Calculated properties

a-SiO2 with a surface OH coverage of 4.1 per nm², reaction WF6 → WF5* + F* at a full inhibitor layer of bis(dimethylamino)dimethylsilane (bound by SiMe2(NMe2)2 + H* → SiC4H12N* + C2H7N; 2.1 per nm²), 1.45 nm² cell, gas at 10 Pa by transition-state theory on HSE06-D3(BJ)//r2SCAN+rVV10 (remark: not checked against measurements; a product has no bond to the surface, and might desorb; a surface atom is drawn up, over an unknown barrier; an unconfirmed saddle; one patch of a glass that a learned potential made; the product can fall back, so it assumes a further step that takes 1 s; the slab has a lower form; with estimated vibrations) → log10 of the net turnover frequency in s⁻¹ at 250 °C, neglecting competing reactions -13.5, log10 of the net turnover frequency in s⁻¹ at 400 °C, neglecting competing reactions -10.8, log10 of the net turnover frequency in s⁻¹ at 550 °C, neglecting competing reactions -9.7